Calculated properties

When orthorhombic nickel monosilicide (NiSi) (Pmmn) is calculated with GGA-PBEsol, the average DOS within approximately ±0.2 eV of the Fermi level is 0.274 states/eV per atom and the ⟨v_F⟩ is 5.909 10⁵ m/s. We ran r²SCAN+SOC on the (100) surface of TiMo6 (Fmmm) (7.8 Å film) and found that its work function φ is 3.88 eV. We ran r²SCAN on the tetragonal Y₅Cu₄Al (110) surface (P4/mmm) (7.3 Å film) and found that its work function φ is 3.33 eV. When neutral Y_Sc in monoclinic YScAlInN₄ (P2/m) (32-atom cell) is calculated with r²SCAN, the average outward relaxation of the first-neighbor shell around the defect is 0.067 Å and the max. displacement of host atoms is 0.077 Å. We ran HSE on Lu_W in monoclinic zinc tungstate (ZnWO₄) (P2/c) (1 in 4) and found that its computed widest DOS gap near the Fermi level E_F is 2.131 eV, its net spin magnetisation per cell is 3 Bohr magnetons and its maximum local spin moment is 0.714 Bohr magnetons. When In substituting for Mn in theta-MnN (I4/mmm) (1 in 16) is calculated with vdW-DF2 (remark: doubtful: it includes the strain energy of another functional's geometry), the substitution energy E_sub is 3.23 eV. We ran HSE on neutral v_N (next to 5 Ta) in trigonal Ta₅MoN₆ (P31m) (36-atom cell) and found that its average DOS within approximately ±0.4 eV of the Fermi level is 0.209 states/eV per atom. We ran GGA-PBEsol on the orthorhombic LaPtGa₂ (100) surface (Cmcm) (8.7 Å film) and found that its work function φ is 3.69 eV. We ran HSE12s on O_B (next to 5 B and 1 C) in rhombohedral B₁₃C₂ (R3̄m) (1 in 52) and found that its average DOS within approximately ±0.4 eV of the Fermi level is 0.119 states/eV per atom. We ran HSE on the trigonal CdZn₂STe₂ (112̄0) surface (P3m1) (4.2 Å film) and found that its computed band gap is 3.14 eV. When the monoclinic RhNbO₄ (010) surface (P2/c) (11.4 Å film) is calculated with HSE, the E_vac − E_CBM is 5.36 eV. When Te_I (next to 1 Li and 2 Sc) in monoclinic LiScI₄ (C2/m) (1 in 24) is calculated with DSH (remark: doubtful), the computed widest DOS gap near the Fermi level E_F is 2.132 eV.